Crystal	System	Method	Remark	Mean bond distance from O to its 2 nearest-neighbor cations at the surface the polarization points toward [Å]	Mean net Bader charge of O coordinated to 2 metal atoms at the positive polar face [e]	⟨d(M–OH)⟩ for μ_2-OH on the P+ face [Å]	Mean Bader charge of μ_2-OH on the face at the positive end of the polarization [e]
Pca2_1 ZrO2 (001) slab in vacuum (3 cation layers)	polar axis: c, cell area: 27 Å², adsorbed H2O: 2 per face, H⁺ moved from positive to negative face: 1	r²SCAN+rVV10	not checked against measurements	2.03	-1.30	2.18	-0.69